Calculated properties

KCl(100) (Fm-3m)/PbS(100) (Fm-3m) interface, lattice match 2
functional: r2SCAN+rVV10 with HSE06 band edges
VBO (KCl − PbS): -2.78 eV
CBO (KCl − PbS): 3.37 eV

P41212 SiO2(001) on Pbca HfO2(001)
functional: r2SCAN+rVV10 with HSE06 band edges
VBO (SiO2 − HfO2): -0.182 eV
CBO (SiO2 − HfO2): 1.36 eV